We ran r2SCAN ΔSCF on r2SCAN+rVV10 geometries on an F atom (in C4F6; bonded to C; F-C 1.36 Å; one of 4 alike) of reacted hexafluorobutadiene (inserted into a surface Si-O bond) on dried amorphous SiO2, with strained, exposed Si and 1.4 free OH per nm² (coverage 0.69 per nm²) (remark: not checked against measurements; one small patch, and a learned potential made the glass; the surface is metastable, as it has a lower form; other products may be lower) and found that its core-level F 1s binding-energy shift (relative to F bonded to C in gaseous C4F6, a weighted mean over 6 such atoms) is -1.09 eV, its initial-state part of the F 1s shift (relative to F bonded to C in gaseous C4F6, a weighted mean over 6 such atoms) is -0.27 eV and its final-state (screening) part of the F 1s shift (relative to F bonded to C in gaseous C4F6, a weighted mean over 6 such atoms) is -0.82 eV.

We ran r2SCAN ΔSCF on r2SCAN+rVV10 geometries on an F atom (in a molecule with no bond to the surface; bonded to Cl; F-Cl 1.60 Å) of intact adsorbed ClF3 on fluorinated monoclinic HfO2(-111), with 18.3 F per nm² (coverage 0.76 per nm²) (remark: not checked against measurements; the surface is metastable, as it has a lower form; partly dissociated, with a bond stretched by over 18%; a bond of the surface opens; less sure, as electrons probably drifted into a level that the hole pulls down) and found that its core-level F 1s binding-energy shift (relative to F bonded to Cl in gaseous ClF3, 1.61 Å from its heavy neighbour) is -0.24 eV and its final-state (screening) part of the F 1s shift (relative to F bonded to Cl in gaseous ClF3, 1.61 Å from its heavy neighbour) is -1.73 eV.

When an F atom (bonded to C; F-C 1.36 Å) of intact adsorbed hexafluorobutadiene on clean (1̄11)-oriented monoclinic ZrO₂ surface (adsorption density 0.75 nm⁻²) is calculated with PBEsol ΔSCF on r2SCAN+rVV10 geometries (remark: not checked against measurements; at best metastable, as a reacted form is lower), the core-level F 1s binding-energy shift (relative to F bonded to C in gaseous C4F6, 1.31 Å from its heavy neighbour) is -3.00 eV.